As₂Ga₃Sb in I-4m2 by CHGNet 0.3.0 (machine-learned potential) (remark: without LO-TO splitting) -> highest zone-center phonon frequency 150 cm-1